Simulation summary

gallium zinc oxide (amorphous, 1 Ga per 5 Zn), O atom (bonded to 4 Zn; 2.85 Å from the defect) at an O vacancy holding one H (charge +1; as H on metal; the missing O was bonded to 5 Zn; nearest metals Zn at 2.1 Å, Zn at 2.1 Å, Zn at 2.4 Å, Zn at 2.4 Å and Zn at 2.8 Å) by HSE06 on r²SCAN geometries (remark: such values missed their lab check; a learned potential made the glass; the sign means little, as η is near 1) => C_Q (e²qQ/h) of ¹⁷O -2.89 MHz
indium zinc oxide (amorphous, 1 In per 2 Zn), O atom (bonded to 1 In and 3 Zn at 1.94 to 2.10 Å) (the lower in coupling of 2 such), defect-free, quenched sample 4 by r²SCAN with semicore states (remark: such values missed their lab check; a learned potential made the glass) => C_Q (e²qQ/h) of ¹⁷O -3.23 MHz
amorphous In-Ga oxide (In:Ga = 1:5), O atom (bonded to 2 In and 2 Ga; 2.64 Å from the defect) at interstitial H (charge +1; as a hydroxyl; nearest metals Ga at 2.3 Å, Ga at 2.5 Å, Ga at 2.5 Å, Ga at 2.7 Å and Ga at 3.2 Å) by LAK on r²SCAN geometries (remark: such values missed their lab check; a learned potential made the glass) => C_Q (e²qQ/h) of ¹⁷O -2.61 MHz
amorphous multicomponent oxide with In, Ga and Zn cations in a mole ratio of 3:2:1, O atom (bonded to 2 Ga and 2 Zn at 1.88 to 2.37 Å), defect-free, quenched sample 6 by LAK on r²SCAN geometries (remark: such values missed their lab check; a learned potential made the glass) => C_Q (e²qQ/h) of ¹⁷O 3.77 MHz
amorphous multicomponent oxide with In, Ga and Zn cations in a mole ratio of 2:3:1, O atom (bonded to 1 In, 2 Ga and 1 Zn at 1.85 to 2.33 Å), defect-free, quenched sample 4 by LAK on r²SCAN geometries (remark: such values missed their lab check; a learned potential made the glass) => C_Q (e²qQ/h) of ¹⁷O 2.43 MHz
amorphous multicomponent oxide with In, Ga and Zn cations in a mole ratio of 2:1:3, O atom (bonded to 3 In and 1 Zn at 2.17 to 2.27 Å), defect-free, quenched sample 4 by LAK on r²SCAN geometries (remark: such values missed their lab check; a learned potential made the glass) => C_Q (e²qQ/h) of ¹⁷O -1.86 MHz
gallium zinc oxide (amorphous, 1 Ga per 1 Zn), O atom (bonded to 1 Ga and 2 Zn at 1.86 to 1.94 Å), defect-free, quenched sample 8 by LAK on r²SCAN geometries (remark: such values missed their lab check; a learned potential made the glass) => C_Q (e²qQ/h) of ¹⁷O 3.03 MHz
indium gallium oxide (amorphous, 1 In per 2 Ga), O atom (bonded to 2 In and 2 Ga; to 1 In and 2 Ga without the defect; 2.38 Å from the defect) at interstitial H (charge -1; as H on metal; nearest metals Ga at 1.6 Å, In at 2.1 Å, Ga at 2.8 Å, Ga at 2.8 Å and Ga at 2.8 Å) by LAK on r²SCAN geometries (remark: such values missed their lab check; a learned potential made the glass; usually not the lowest form at this charge) => C_Q (e²qQ/h) of ¹⁷O 4.08 MHz